DFT results

According to PBEsol, Sn6Si3Ge in R3m (+1% uniaxial strain along [11-20], other dimensions held) (remark: without LO-TO splitting) has a top optical phonon of 352 cm-1. At the PET-OMat-S (machine-learned potential) level, BaAuGe in P-6m2, No. 187 shows a volume of 28.8 Å³/atom. At the HSE06 level, CsSnBr3 (cesium tin bromide) in R-3c, No. 167 shows a highest zone-centre vibration of the computed cell of 150.6 cm⁻¹. According to r2SCAN+rVV10, TiPdNiAl in F-43m has a volume of 13.7 Å³/atom.